DFT results

Crystal & Case & Theory & Remark & Result \\
\hline
polar orthorhombic ZrO₂ (space group 29) with cation-site Bi at 12.5% and compensating O vacancies on 3.12% of the O sublattice & cell and ions relaxed to zero stress, single Zr₂₈Bi₄O₆₂ SQS cell & r²SCAN & - & ε_r^S (static, mean) 29.3; static dielectric constant along the long a axis at fixed strain 24.0; κ along b (static, fixed strain) 30.1; ε_c at fixed strain (static, polar axis) 33.8 \\
tetragonal polymorph of Hf₀.₅Zr₀.₅O₂ (P42/nmc) with cerium replacing 25% of the host cations & cell and ions relaxed to zero stress, single Hf₁₂Zr₁₂Ce₈O₆₄ SQS cell & r2SCAN+rVV10 & this method missed its lab check; the tetragonal cell is distorted, and is tetragonal only on average & ε_r^S (static, mean) 50.7; minimum principal value of the static relative permittivity tensor at fixed strain 23.3; intermediate principal value of the clamped static dielectric tensor 55.1; maximum principal value of the clamped static dielectric tensor (constant strain) 73.6 \\
rutile TiO₂ supercell (16 formula units) containing 1 oxygen vacancy and 2 Al substituting for Ti & lowest arrangement found, (001) film at -2% biaxial strain, space group Fmm2, the ideal rutile cell's axes a ≤ b, single domain at 0 K and fixed strain & LDA & the same calculation in r2SCAN+rVV10 missed its lab check; the rutile cell can't hold a distortion that may lower it; functionals disagree over twofold along one direction; functionals disagree on whether it's polar; the cell is polar, so this may be a frozen ferroelectric's response; undoped rutile TiO2 comes out much too soft & average static permittivity ⟨ε_s⟩ 134; through-thickness static relative permittivity 270; total (electronic + ionic) dielectric constant along a 65.7; static ε_r along b 65.7; c-axis static dielectric constant 270 \\
Pca2₁ Hf₀.₅Zr₀.₅O₂ with 9.38% Ce on the cation sites & cell and ions relaxed to zero stress, single Zr₁₅Hf₁₄Ce₃O₆₄ SQS cell & GGA-PBEsol & - & ε_r^S (static, mean) 26.4; static dielectric constant along the long a axis at fixed strain 22.9; κ along b (static, fixed strain) 28.4; ε_c at fixed strain (static, polar axis) 28.0 \\
monoclinic P21/c HfO₂ with uncompensated V_O on 3.12% of the O sites & Hf₃₂O₆₂ supercell, zero stress & r2SCAN+rVV10 & not checked against measurements & ε_r^S (static, mean) 17.6; average ion-clamped dielectric constant ε_∞ 5.01; minimum principal value of the static relative permittivity tensor at fixed strain 14.3; intermediate principal value of the clamped static dielectric tensor 18.3; maximum principal value of the clamped static dielectric tensor (constant strain) 20.0 \\
HfO₂ with the monoclinic P21/c structure, Cd acceptors on 9.38% of the cation sublattice, O-site vacancies (4.69%) providing charge compensation & cell and ions relaxed to zero stress, single Hf₂₉Cd₃O₆₁ SQS cell & r2SCAN+rVV10 & - & ε_r^S (static, mean) 17.2; minimum principal value of the static relative permittivity tensor at fixed strain 14.9; intermediate principal value of the clamped static dielectric tensor 17.9; maximum principal value of the clamped static dielectric tensor (constant strain) 19.0 \\
polar orthorhombic (Pca21) Hf0.5Zr0.5O2 with Sc on 6.25% of the cation sites, compensating vacancies on 1.56% of the O sites and uncompensated vacancies on 3.12% of the O sites & stress-free, one quasi-random Hf15Zr15Sc2O61 cell & LDA & not checked against measurements & ε_r^S (static, mean) 23.2; average ion-clamped dielectric constant ε_∞ 5.81; static dielectric constant along the long a axis at fixed strain 20.2; κ along b (static, fixed strain) 24.5; ε_c at fixed strain (static, polar axis) 24.7 \\
rs-MgO (16-f.u. supercell, 1 Mg replaced with Be) & single-domain (111) film, 0% epitaxial strain, R3m phase, pseudocubic setting a ≤ b ≤ c, T = 0 K, fixed strain & GGA-PBEsol & the same calculation in r2SCAN+rVV10 missed its lab check; r2SCAN+rVV10 misses the rise in permittivity seen in real (Be,Mg)O films & average static permittivity ⟨ε_s⟩ 10.5; through-thickness static relative permittivity 10.3; total (electronic + ionic) dielectric constant along a 10.5; static ε_r along b 10.5; c-axis static dielectric constant 10.5 \\
tetragonal (P42/nmc) Hf0.5Zr0.5O2 with Al on 6.25% of the cation sites and compensating vacancies on 1.56% of the O sites & clamped to the polar phase's (111) plane at +3% biaxial strain, in its own lowest orientation, one quasi-random Hf15Zr15Al2O63 cell & r2SCAN+rVV10 & this method missed its lab check; the tetragonal cell is distorted, and is tetragonal only on average & ε_r^S (static, mean) 35.9; static permittivity normal to the film at fixed strain, with its fourfold axis at about 55° to the film's normal 28.4; minimum principal value of the static relative permittivity tensor at fixed strain 18.5; intermediate principal value of the clamped static dielectric tensor 33.4; maximum principal value of the clamped static dielectric tensor (constant strain) 55.8 \\
polar orthorhombic HfO₂ (space group 29) with cation-site Ba at 6.25% and compensating O vacancies on 3.12% of the O sublattice & (001) epitaxial film, +2% biaxial strain, alloy modeled by one Hf₃₀Ba₂O₆₂ SQS & GGA-PBEsol & not checked against measurements & ε_r^S (static, mean) 26.5; static dielectric constant perpendicular to the film plane at constant strain 27.1; average ion-clamped dielectric constant ε_∞ 5.05; static dielectric constant along the long a axis at fixed strain 24.4; κ along b (static, fixed strain) 27.9; ε_c at fixed strain (static, polar axis) 27.1 \\
(Al, F) co-doped rutile TiO₂ with 1 Al replacing Ti and 1 F replacing O in 8 formula units & (110) film, +2% biaxial misfit strain, most stable of the configurations tested, P1 phase, ideal rutile frame with a ≤ b, mechanically clamped single domain at 0 K & r2SCAN+rVV10 with PBEsol's Born charges and ε∞ & this method missed its lab check; the cell is polar, so this may be a frozen ferroelectric's response; undoped rutile TiO2 comes out much too soft & average static permittivity ⟨ε_s⟩ 137; through-thickness static relative permittivity 72.6; total (electronic + ionic) dielectric constant along a 131; static ε_r along b 131; c-axis static dielectric constant 148 \\
polar orthorhombic (Pca21) Hf0.5Zr0.5O2 with Ce on 6.25% of the cation sites & (001) film at -3% biaxial strain, one quasi-random Hf15Zr15Ce2O64 cell & LDA & not checked against measurements & ε_r^S (static, mean) 22.4; static dielectric constant perpendicular to the film plane at constant strain 24.5; average ion-clamped dielectric constant ε_∞ 5.52; static dielectric constant along the long a axis at fixed strain 19.4; κ along b (static, fixed strain) 23.4; ε_c at fixed strain (static, polar axis) 24.5 \\
monoclinic (P21/c) ZrO2 with Sr on 3.12% of the cation sites and compensating vacancies on 1.56% of the O sites & clamped to the polar phase's (001) plane at -1% biaxial strain, in its own lowest orientation, one quasi-random Zr31SrO63 cell & r²SCAN & not checked against measurements & ε_r^S (static, mean) 19.7; clamped out-of-plane static dielectric constant with the long axis normal to the film and the 2-fold axis in-plane 16.8; average ion-clamped dielectric constant ε_∞ 4.82; minimum principal value of the static relative permittivity tensor at fixed strain 16.4; intermediate principal value of the clamped static dielectric tensor 21.2; maximum principal value of the clamped static dielectric tensor (constant strain) 21.5 \\
Mg-doped tetragonal (P42/nmc) ZrO₂ with Mg on 6.25% of cation sites and compensating vacancies on 3.12% of O sites & cell and ions relaxed to zero stress, single Zr₃₀Mg₂O₆₂ SQS cell & HSE & the same calculation in r2SCAN+rVV10 missed its lab check & ε_r^S (static, mean) 42.6; minimum principal value of the static relative permittivity tensor at fixed strain 20.5; intermediate principal value of the clamped static dielectric tensor 43.6; maximum principal value of the clamped static dielectric tensor (constant strain) 63.6 \\
perovskite BaTiO3 & (001) film at 0% biaxial strain, space group R3m, pseudocubic axes a ≤ b, single domain at 0 K and fixed strain & LDA & the same calculation in r2SCAN+rVV10 missed its lab check; the cell is polar, so this may be a frozen ferroelectric's response & average static permittivity ⟨ε_s⟩ 90.0; through-thickness static relative permittivity 90.6; total (electronic + ionic) dielectric constant along a 89.7; static ε_r along b 89.7; c-axis static dielectric constant 90.5 \\
polar orthorhombic (Pca21) HfO2 with Yb on 6.25% of the cation sites and compensating vacancies on 1.56% of the O sites & stress-free, one quasi-random Hf30Yb2O63 cell & r²SCAN & - & ε_r^S (static, mean) 21.5; static dielectric constant along the long a axis at fixed strain 19.0; κ along b (static, fixed strain) 23.0; ε_c at fixed strain (static, polar axis) 22.4 \\
Pca2₁ ZrO₂ with 6.25% Si on the cation sites & (111) epitaxial film, +1% biaxial strain, alloy modeled by one Zr₃₀Si₂O₆₄ SQS & LDA & not checked against measurements & ε_r^S (static, mean) 27.4; static dielectric constant perpendicular to the film plane at constant strain 27.5; average ion-clamped dielectric constant ε_∞ 5.35; static dielectric constant along the long a axis at fixed strain 20.1; κ along b (static, fixed strain) 29.8; ε_c at fixed strain (static, polar axis) 32.2 \\
perovskite polymorph of CaHfO₃ & single-domain (111) film, -2% epitaxial strain, P21/c phase, pseudocubic setting a ≤ b ≤ c, T = 0 K, fixed strain & LDA & not checked against measurements & average static permittivity ⟨ε_s⟩ 26.3; through-thickness static relative permittivity 29.4; total (electronic + ionic) dielectric constant along a 32.9; static ε_r along b 23.0; c-axis static dielectric constant 23.0 \\
rock-salt MgO & (111) film at -2% biaxial strain, space group R-3m, pseudocubic axes a ≤ b ≤ c, single domain at 0 K and fixed strain & GGA-PBEsol & not checked against measurements; r2SCAN+rVV10 misses the rise in permittivity seen in real (Be,Mg)O films & average static permittivity ⟨ε_s⟩ 9.20; through-thickness static relative permittivity 9.24; total (electronic + ionic) dielectric constant along a 9.20; static ε_r along b 9.20; c-axis static dielectric constant 9.20 \\
perovskite SrZrO3 & (110) film at -2% biaxial strain, space group Pnma, pseudocubic axes a ≤ b, single domain at 0 K and fixed strain & GGA-PBEsol & not checked against measurements & average static permittivity ⟨ε_s⟩ 31.5; through-thickness static relative permittivity 36.1; total (electronic + ionic) dielectric constant along a 33.2; static ε_r along b 33.2; c-axis static dielectric constant 28.1 \\
Al-doped ferroelectric orthorhombic HfO₂ (Pca2_1, 12.5% of cation sites) with charge-compensating vacancies on 3.12% of the O sites and the dopants successively filling adjacent cation planes perpendicular to the a axis & Hf₂₈Al₄O₆₂ supercell, zero stress & r2SCAN+rVV10 & - & ε_r^S (static, mean) 22.9; static dielectric constant along the long a axis at fixed strain 17.8; κ along b (static, fixed strain) 23.8; ε_c at fixed strain (static, polar axis) 27.1 \\
(Lu, Ta) co-doped monoclinic Hf₀.₅Zr₀.₅O₂ (P21/c) with 3.12% Lu and 3.12% Ta on the cation sites & cell and ions relaxed to zero stress, single Hf₁₅Zr₁₅LuTaO₆₄ SQS cell & GGA-PBEsol & - & ε_r^S (static, mean) 19.6; minimum principal value of the static relative permittivity tensor at fixed strain 16.0; intermediate principal value of the clamped static dielectric tensor 20.3; maximum principal value of the clamped static dielectric tensor (constant strain) 22.4 \\
Y-doped ferroelectric orthorhombic ZrO₂ (Pca2_1, 12.5% of cation sites) with charge-compensating vacancies on 3.12% of the O sites and the dopants successively filling adjacent cation planes perpendicular to the a axis & Zr₂₈Y₄O₆₂ supercell, zero stress & GGA-PBEsol & the polar phase is strongly distorted & ε_r^S (static, mean) 30.1; average ion-clamped dielectric constant ε_∞ 5.32; static dielectric constant along the long a axis at fixed strain 23.6; κ along b (static, fixed strain) 33.3; ε_c at fixed strain (static, polar axis) 33.4 \\
vacancy-compensated 12.5 cation% La-doped HfO₂ in the polar Pca21 structure (3.12% of O sites vacant, dopants grouped on neighbouring cation sites) & Hf₂₈La₄O₆₂ supercell, zero stress & LDA & the polar phase is strongly distorted & ε_r^S (static, mean) 36.5; static dielectric constant along the long a axis at fixed strain 23.7; κ along b (static, fixed strain) 54.0; ε_c at fixed strain (static, polar axis) 31.8 \\
perovskite polymorph of BaZrO₃ & (001) film at +2% biaxial strain, space group Fmmm, pseudocubic axes a ≤ b, single domain at 0 K and fixed strain & GGA-PBEsol & not checked against measurements; its symmetry isn't settled & average static permittivity ⟨ε_s⟩ 101; through-thickness static relative permittivity 45.5; total (electronic + ionic) dielectric constant along a 109; static ε_r along b 147; c-axis static dielectric constant 45.5 \\
tetragonal P42/nmc HfO₂ with Y and Nb substituting 12.5% and 12.5% of the cations, respectively & cell and ions relaxed to zero stress, single Hf₂₄Y₄Nb₄O₆₄ SQS cell & r2SCAN+rVV10 & this method missed its lab check; the tetragonal cell is distorted, and is tetragonal only on average & ε_r^S (static, mean) 37.0; minimum principal value of the static relative permittivity tensor at fixed strain 21.7; intermediate principal value of the clamped static dielectric tensor 41.0; maximum principal value of the clamped static dielectric tensor (constant strain) 48.4 \\
perovskite polymorph of CaTiO₃ & (110) film clamped to the lattice of SrRuO3, space group Pna21, pseudocubic axes a ≤ b, single domain at 0 K and fixed strain & r2SCAN+rVV10 with PBEsol's Born charges and ε∞ & this method missed its lab check; the cell is polar, so this may be a frozen ferroelectric's response; r2SCAN+rVV10 overestimates undoped CaTiO3's permittivity & average static permittivity ⟨ε_s⟩ 153; through-thickness static relative permittivity 176; total (electronic + ionic) dielectric constant along a 201; static ε_r along b 201; c-axis static dielectric constant 56.4 \\
tetragonal (P42/nmc) HfO2 with Al on 6.25% of the cation sites and compensating vacancies on 1.56% of the O sites & clamped to the polar phase's (001) plane at 0% biaxial strain, in its own lowest orientation, one quasi-random Hf30Al2O63 cell & r2SCAN+rVV10 & this method missed its lab check; the tetragonal cell is distorted, and is tetragonal only on average & ε_r^S (static, mean) 27.8; ε_⊥ at constant strain (4-fold axis in-plane) 32.5; minimum principal value of the static relative permittivity tensor at fixed strain 20.0; intermediate principal value of the clamped static dielectric tensor 30.3; maximum principal value of the clamped static dielectric tensor (constant strain) 33.1 \\
polar orthorhombic ZrO₂ (space group 29) with cation-site Ca at 3.12% and compensating O vacancies on 1.56% of the O sublattice & (001) epitaxial film, -2% biaxial strain, alloy modeled by one Zr₃₁CaO₆₃ SQS & r²SCAN & not checked against measurements & ε_r^S (static, mean) 24.1; static dielectric constant perpendicular to the film plane at constant strain 27.5; average ion-clamped dielectric constant ε_∞ 4.97; static dielectric constant along the long a axis at fixed strain 20.4; κ along b (static, fixed strain) 24.4; ε_c at fixed strain (static, polar axis) 27.5 \\
tetragonal (P42/nmc) Hf0.5Zr0.5O2 with Co on 3.12% of the cation sites and compensating vacancies on 1.56% of the O sites & stress-free, one quasi-random Zr16Hf15CoO63 cell & HSE & the same calculation in r2SCAN+rVV10 missed its lab check; the cell is held, and may deform if free & ε_r^S (static, mean) 65.1; minimum principal value of the static relative permittivity tensor at fixed strain 19.3; intermediate principal value of the clamped static dielectric tensor 77.4; maximum principal value of the clamped static dielectric tensor (constant strain) 98.6 \\
polar orthorhombic (Pca21) HfO2 with In on 6.25% of the cation sites and compensating vacancies on 1.56% of the O sites & stress-free, one quasi-random Hf30In2O63 cell & HSE & - & ε_r^S (static, mean) 20.5; static dielectric constant along the long a axis at fixed strain 18.1; κ along b (static, fixed strain) 21.8; ε_c at fixed strain (static, polar axis) 21.7 \\
tetragonal polymorph of HfO₂ (P42/nmc) with cerium replacing 12.5% of the host cations & epitaxially strained to the (001) plane of the polar phase at 0% biaxial strain, in its own lowest-energy orientation, single Hf₂₈Ce₄O₆₄ SQS & GGA-PBEsol & the same calculation in r2SCAN+rVV10 missed its lab check; the tetragonal cell is distorted, and is tetragonal only on average & ε_r^S (static, mean) 38.9; ε_⊥ at constant strain (4-fold axis in-plane) 41.9; minimum principal value of the static relative permittivity tensor at fixed strain 23.4; intermediate principal value of the clamped static dielectric tensor 37.9; maximum principal value of the clamped static dielectric tensor (constant strain) 55.3 \\